Calculated properties

GGA-PBEsol run on AlB2InSb4 in Cm, monoclinic finished: mean atomic volume = 24.5 Å³ per atom